First-principles data

With PET-OMat-S (machine-learned potential), we obtain for MnAgZn (P4/nmm) an average volume per atom of 15 Å3/atom.

Calculations on Ti substituting for Si in YSi2 (P6/mmm) (1 in 24) with PBEsol+DMFT yield a highest long-lived on-site d-electron moment in the paramagnetic (PM) phase of 0.420 μB and a largest instantaneous d-shell moment m_inst of 1.722 μB.

Calculations on neutral V_{Cu} in orthorhombic K₂CuP (Cmcm) (32-atom cell) with EV93 yield a net magnetic moment of the simulation cell (spin only) of 1.001 μB and a largest on-site spin moment of 0.140 μB.

Calculations on a film with its surfaces parallel to the (001) planes of RhPtPd₄ (about 13 Å thick (on the ordered crystal's own axes), with Cu for the outermost Pd) with r2SCAN meta-GGA yield a near-Fermi-level density of states (DOS, window half-width ≈ 0.2 eV) of 1.099 states/eV per atom, a DOS spin polarization near EF of -52.88 % and a largest on-site spin moment of 1.453 μB.

With HISS, we obtain for O_{F} (site 2 of 6) in a sheet of ZnBi₂F₁₂ (2.78% O) an electron affinity (EA) of 7.2 eV.

Calculations on trigonal ScIn₂N₃ (P3m1) with DFT (PBEsol) yield a C33 of 232.1 GPa, a C44 of 38.68 GPa, a ν_VRH of 0.345, a vL (polycrystal) of 5.909 km/s, a polycrystalline shear wave velocity of 2.871 km/s and a Debye temperature ΘD from the average sound velocity of 389.8 K.

Calculations on La2Ni3Pd3Au (Cm) with r2SCAN meta-GGA (remark: doubtful: the cell and its end members may not have kept one structure) yield a ΔH_mix relative to La₂Ni₃Pd₄ (Fmmm) and La₂Ni₃Au₄ (Fmmm) of -10.68 meV per atom.

Calculations on neutral Fᵢ in rhombohedral TlFeF₆ (R-3) (32-atom cell) with GW (G₀W₀@HSE06) yield a computed E_LUMO − E_HOMO of 3.997 eV.

Calculations on monoclinic Cu₄MnTe₂Se₂ (C2) with DFT (PBEsol) yield an average volume per atom of 20 Å3/atom.

With HSE06 hybrid DFT, we obtain for neutral V_{Fe} in cubic Sr₂FeNiO₆ (Fm-3m) (40-atom cell) a near-Fermi-level density of states (DOS, window half-width ≈ 0.4 eV) of 0.199 states/eV per atom, a DOS spin polarization near EF of -31.10 % and a largest on-site spin moment of 3.210 μB.

Calculations on orthorhombic NbPdSi (Pnma) with optB88-vdW (remark: doubtful: it includes the strain energy of another functional's geometry) yield a formation energy per atom of -0.6 eV per atom.

Calculations on N_{Se} (next to 2 Ti and 1 Zr) in monoclinic ordered Zr₀.₅Ti₀.₅Se₂ (P2/m) (1 in 16) with optB86b-vdW (remark: doubtful: it includes the strain energy of another functional's geometry) yield a substitution energy of 0.4 eV.

With r2SCAN+D3(BJ)-ATM, we obtain for tetragonal Au₂In (101) (I4/mcm) (9.1 Å film) a near-Fermi-level density of states (DOS, window half-width ≈ 0.2 eV) of 0.325 states/eV per atom.

Calculations on neutral V_{P} (next to 3 Ga and 1 In) in monoclinic InGa₂P₂Sb (Cm) (36-atom cell, from the pure elements) with r2SCAN meta-GGA (remark: doubtful) yield a formation energy of 3.0 eV.

Calculations on tetragonal ordered In₀.₆Al₀.₄As₀.₂Sb₀.₈ (100) (I-4m2) (8.9 Å film) with DFT (PBEsol) yield a surface energy of 0.5 J/m².

With HSE06 hybrid DFT, we obtain for cubic LaYGaAl (F-43m) a near-Fermi-level density of states (DOS, window half-width ≈ 0.4 eV) of 0.334 states/eV per atom.

Calculations on Ag12Zn3Sn (P4/mmm) with SG4 yield a near-Fermi-level density of states (DOS, window half-width ≈ 0.4 eV) of 0.288 states/eV per atom.

With MACE-MPA-0 (machine-learned potential), we obtain for orthorhombic TiVO₄ (P2₁2₁2₁) a polycrystalline shear wave velocity of 4.060 km/s and a Debye temperature ΘD from the average sound velocity of 609.9 K.

With HSE06 hybrid DFT, we obtain for Ti2CoIn (C2/m) a near-Fermi-level density of states (DOS, window half-width ≈ 0.2 eV) of 0.578 states/eV per atom.

Calculations on rhombohedral Sc₄Au₃Ge (R-3m) with DFT (PBEsol) (remark: without LO-TO splitting) yield a maximum zone-center phonon frequency (no LO-TO splitting) of 220 cm^-1.

Calculations on neutral V_{H} in monoclinic KPO₂H₂ (C2/c) (24-atom cell) with DFT-LDA (remark: doubtful: the result may have an error that comes from the set-up or the analysis) yield a largest on-site spin moment of 0.196 μB.

With r2SCAN+D3(BJ)-ATM, we obtain for Sn substituting for P (4-fold site) in RbKAuP (Amm2) (1 in 8) a net magnetic moment of the simulation cell (spin only) of 1 μB and a largest on-site spin moment of 0.164 μB.

Calculations on monoclinic Ga₆S₆TeSe₂ (C2/m) with rev-vdW-DF2 yield a mass per unit volume of 4.840 g/cm^3, an average nearest-neighbor distance ⟨dNN⟩ of 2.443 Å, a unit cell dimension a of 6.288 Å, a b-axis length of 10.88 Å, a length of lattice vector c of 9.224 Å and a conventional unit cell angle β of 103.0 °.

Calculations on Rh2Pt (Pnma) with AM05 (remark: doubtful: it includes the strain energy of another functional's geometry) yield a formation energy per atom of 0.0 eV per atom.

With HSE06 hybrid DFT, we obtain for neutral Co_{Si} in tetragonal CoTi₂Si₂ (P4/mbm) (30-atom cell) a near-Fermi-level density of states (DOS, window half-width ≈ 0.4 eV) of 0.320 states/eV per atom.

Calculations on trigonal CaAg₂S₂ (11-20) (P-3m1) (10.3 Å film) with HISS yield a computed direct gap Eg,dir of 2.398 eV.

Calculations on neutral Cu_{Pt} in tetragonal Pt₂CuGa (P4/mmm) (32-atom cell, from the pure elements) with r2SCAN meta-GGA yield a formation energy of 0.7 eV.

Calculations on the (100) surface of IrPt3 (P4/nmm) (8.2 Å film) with MS-PBEl (remark: doubtful: it includes the strain energy of another functional's geometry) yield a surface energy of 2.4 J/m².

Calculations on the (010) surface of scotlandite (lead(II) sulfite) (8.0 Å film) with DFT (PBEsol) yield an IP of 6.0 eV.

With r2SCAN+D3(BJ), we obtain for a sheet of TaSnSe4 (C2/m) (2 layers) (remark: doubtful) a workfunction of 5.4 eV.

With SevenNet-l3i5 (machine-learned potential), we obtain for tetragonal Co₈Cu (001) (I4/mmm) (7.0 Å film) a surface energy of 2.2 J/m².

Calculations on hexagonal Cu₂Sn₃ (0001) (P6₃/mmc) (6.3 Å film) with r2SCAN meta-GGA yield a surface energy of 0.7 J/m².